Computed values

## the gas-phase dissociative ionization e⁻ + SiHFClBr → SiHClBr + F⁺ + 2 e⁻
PBE0-D3(BJ)//ωB97X-D3(BJ) results
remark: not checked against measurements
thermochemical threshold energy at 0 K: 23.73 eV

## dissociative electron attachment to gas-phase Ru(OH)4 forming OH⁻ and Ru(OH)3
r2SCAN-D4//ωB97X-D3(BJ) results
remark: not checked against measurements
thermochemical threshold energy at 0 K: 1.38 eV

## gas-phase ion-pair formation e⁻ + GaMe(OtBu) → Ga(OtBu)⁺ + CH3⁻ + e⁻
ωB97M-V//ωB97X-D3(BJ) results
remark: not checked against measurements
thermochemical threshold energy at 0 K: 9.58 eV

## reaction TaI(g) + e⁻ → Ta⁺(g) + I⁻(g) + e⁻
ωB97M-V//ωB97X-D3(BJ) results
remark: not checked against measurements; a ground state's spin is unsure; an atom's spin-orbit lowering may be too small
thermochemical threshold energy at 0 K: 6.96 eV

## the gas-phase dissociative electron attachment e⁻ + NO → N + O⁻
B2GP-PLYP-D3(BJ)//ωB97X-D3(BJ) results
remark: not checked against measurements
thermochemical threshold energy at 0 K: 5.00 eV

## gas-phase electron-impact dissociative ionization IrF(CO)2 + e⁻ → CO⁺ + IrF(CO) + 2e⁻
ωB97M-V//ωB97X-D3(BJ) results
remark: not checked against measurements; includes a large, rough spin-orbit shift
thermochemical threshold energy at 0 K: 16.47 eV

## H⁺ fragment ion production via e⁻ + CH3CHFCH3 → CH3CHFCH2 + H⁺ + 2e⁻ in the gas phase, parent molecule: 2-fluoropropane
r2SCAN-D4//ωB97X-D3(BJ) results
thermochemical threshold energy at 0 K: 17.75 eV

## the gas-phase dissociative ionization e⁻ + SiClBr2I → SiBr2I + Cl⁺ + 2 e⁻
B2GP-PLYP-D3(BJ)//ωB97X-D3(BJ) results
remark: not checked against measurements
thermochemical threshold energy at 0 K: 17.23 eV